{"compound": "AuSb3Se3", "space_group": "P21/m", "system": "Sn substituting for Sb (next to 2 Au and 3 Se), 1 in 12", "method": "OFR2", "remark": "doubtful: it includes the strain energy of another functional's geometry", "substitution energy E_sub [eV]": -0.28}
{"compound": "Pd1 Sc6 Si2", "space_group": "P31m", "system": "neutral missing scandium atom (VSc) (11-fold site), supercell of 27 atoms", "method": "r²SCAN", "DOS within ~0.4 eV of EF [states/eV per atom]": 1.009}
{"compound": "Nb3TeCl7", "space_group": "P-3m1", "method": "LDA", "hole effective mass (harmonic mean over directions) [m0]": 2.039}
{"compound": "O6 Ta2 V1", "space_group": "P-31m", "method": "PBEsol", "computed energy band gap [eV]": 0.00}